According to r2SCAN+rVV10, a Cl atom (in AlCl2; bonded to Al) of the adsorbed product of the step AlCl3 → AlCl2* + Cl* on adsorbate-free Co (0001) facet (coverage = 1.19/nm2) (remark: the product may have lower forms) has a bond length Cl-Al of 2.09 Å and a height above the adsorbate-free surface's top heavy atom of 4.0 Å.